{"formula": "one Ti atom on suspended single-layer 1H-MoTe2 with one O substituting for Te on the upper side", "case": "at its most stable site", "xc": "r2SCAN+rVV10", "shortest Ti-Te distance [Å]": 2.63}